Simulation summary

[HSE06@PBE] Ga6Te3Se2S, sheet: theoretical band gap = 1.7 eV
[r²SCAN] Sc2InN3 in P-3m1, (10-10) surface, 5.6 Å film: ionisation energy = 4.0 eV
[SevenNet-0 (machine-learned potential)] hexagonal YH3O3 in P6_3/m: formation enthalpy = -2.0 eV/atom [experimental value: formation enthalpy = -337.6 kcal/mol (298 K)]
[GGA-PBE] hexagonal Sc2TaNbN4 in P-6m2, (11-20) surface, 7.7 Å film: γ_surf = 2.8 J/m^2
[GGA-PBE] t-ZrO2, niobium dopant on a zirconium site, 1 in 8: net spin magnetization integrated over the cell = 0.999 Bohr magnetons
[vdW-DF] Nb2W2S5Se3 in P3m1, Bi substituting for S (site 1 of 5), 1 in 15: average DOS within approximately ±0.4 eV of the Fermi level = 0.331 states/eV per atom
[HSEsol] cubic Rb2PbCl6 in Fm-3m, neutral rubidium vacancy, 36-atom cell (remark: doubtful): net spin magnetization integrated over the cell = 1 Bohr magnetons
[GGA-PBE] Ba2MgReO6 in Fm-3m (remark: doubtful): average DOS within approximately ±0.4 eV of the Fermi level = 0.344 states/eV per atom, spin polarisation near the Fermi level = 60.20 %
[GGA-PBEsol] marcasite CrSb2, (010) surface, 16.9 Å film: mean nearest-neighbor separation = 2.672 angstrom, z_max − z_min of the slab's atomic positions = 15.96 angstrom, minimum nearest-neighbour distance = 2.644 angstrom
[HSE] ordered Zr0.5Ti0.5O2, (100) thin film, about 8 Å thick, with S for the outermost O: theoretical band gap = 4.2 eV
[PBEsol+D3(BJ)] rhombohedral Bi2Te3 in R-3m, under -2.25% of biaxial strain in the (0001) plane: theoretical largest gap near E_F = 0.288 eV, theoretical highest occupied to lowest unoccupied eigenvalue gap = 0.288 eV [experimental value: unstrained Bi2Te3 (R-3m): band gap = 0.15 eV (300 K)]
[HSE] GaSc2N3 in P3m1, neutral Ga-on-Sc antisite (site 2 of 4), 36-atom cell: theoretical largest gap near E_F = 3.255 eV, theoretical highest occupied to lowest unoccupied eigenvalue gap = 3.255 eV
[GGA-PBEsol] hexagonal MnZnO2 in P-6m2, (11-20) surface, 5.3 Å film (remark: not the ground state): γ_surf = 0.9 J/m^2
[GGA-PBEsol] cubic CsCdCl3: total (electronic + ionic) dielectric constant = 12
[revTPSS] As2S3, two-dimensional structure: hole effective mass (harmonic mean over directions) = 0.625 m_0
[rSCAN] cubic Zr3Tl in Pm-3n, bismuth dopant on a thallium site, 1 in 8: average DOS within approximately ±0.4 eV of the Fermi level = 1.007 states/eV per atom
[r²SCAN] monoclinic Na3Li3CdBr8 in C2/m, neutral lithium vacancy (site 2 of 2), 30-atom cell, from the pure elements: formation energy = 4.4 eV
[GGA-PBE] monoclinic IrPt2PdSi4 in Pm: lattice parameter a = 5.558 angstrom, unit-cell edge length b = 3.584 angstrom, unit-cell edge length c = 6.037 angstrom, conventional unit-cell parameter β = 90.41 deg
[AM05] PdTa2S3Se3, two-dimensional structure: average DOS within approximately ±0.4 eV of the Fermi level = 0.161 states/eV per atom
[GGA-PBEsol] orthorhombic NiSi in Pmmn, (010) surface, 16.4 Å film: electron work function = 4.9 eV [experimental value: NiSi (Pnma): work function = 4.82 eV]
[r²SCAN] monoclinic La5YTa2O14 in C2/m: mass per unit volume = 7.041 g/cm^3, mean nearest-neighbor separation = 2.151 angstrom, lattice parameter a = 7.517 angstrom, unit-cell edge length b = 11.15 angstrom, unit-cell edge length c = 7.704 angstrom, conventional unit-cell parameter β = 90.15 deg
[PBE+D4] B1 InN, (110) surface, 11.5 Å film: average DOS within approximately ±0.2 eV of the Fermi level = 0.167 states/eV per atom
[GGA-PBEsol] tetragonal In6P3As2Sb in P-4m2, neutral indium vacancy (site 2 of 3), 24-atom cell, from the pure elements: formation energy = 2.3 eV
[WC] hexagonal TaW2N3 in P-6m2: average DOS within approximately ±0.4 eV of the Fermi level = 0.455 states/eV per atom
[rev-vdW-DF2] trigonal ordered WSe1.5Te0.5 in P3m1, bismuth dopant on a tungsten site (next to 6 Se), 1 in 8 (remark: doubtful: it includes the strain energy of another functional's geometry): substitutional energy = 4.2 eV
[GGA-PBE] trigonal Si2CGe in P3m1, (11-20) surface, 8.6 Å film (remark: doubtful: it includes the strain energy of another functional's geometry): γ_surf = 0.1 J/m^2
[PET-MAD-S 1.6+D3(BJ) (machine-learned potential)] triclinic ordered Cd0.5Zn0.5Te in P1, neutral zinc vacancy (site 1 of 2), 32-atom cell, from the pure elements: formation energy = 2.3 eV
[r²SCAN] hexagonal CaGa2 in P6_3/mmc, (10-10) surface, 7.7 Å film (remark: doubtful): average DOS within approximately ±0.2 eV of the Fermi level = 0.699 states/eV per atom
[DFT-LDA] Zr3MoC4 in R-3m: average DOS within approximately ±0.4 eV of the Fermi level = 0.274 states/eV per atom
[HSE06@PBE] cubic InP in F-43m, (110) surface, 22.8 Å film: electron affinity (EA) = 4.0 eV [experimental value: electron affinity = 4.38 eV (single crystal, (110) face, photoelectric threshold minus gap)]
[HSE06@PBE] trigonal MgCd2Cl6 in P-31m, two-dimensional structure, 3 layers: electron affinity (EA) = 3.6 eV
[GGA-PBEsol] cubic Co2Zn11 in I-43m, gallium dopant on a zinc site (site 1 of 3), 1 in 22 (remark: doubtful): average DOS within approximately ±0.4 eV of the Fermi level = 0.360 states/eV per atom